NaCl-type sodium bromide, at 4.5 gigapascals by LDA+SOC → electron effective mass m* 0.28 m_0
In₃GaSe₃S, 2D form, in-plane εxx = εyy = +1.5% by PBE → electron effective mass m* 0.18 m_0
α-sodium aluminate, uniaxially strained by -1% along [1-100] by PBEsol → electron effective mass m* 0.39 m_0
Ba3B2As4 (P212121), at 4 GPa by r2SCAN → electron effective mass m* 0.58 m_0